Computed values

According to LAK on r2SCAN geometries, an O atom (bonded to 1 In, 1 Ga and 2 Zn; 2.74 Å from the defect) at interstitial H (charge +1; as a hydroxyl; nearest metals In at 2.6 Å, In at 2.7 Å, In at 2.8 Å, Ga at 2.8 Å and Zn at 2.9 Å) in amorphous InGaZnO4 (cooled at 270 K/ps) (remark: such values missed their lab check; a learned potential made the glass; includes a lasting rearrangement of the glass) has a ¹⁷O quadrupolar coupling constant C_Q of 4.31 MHz.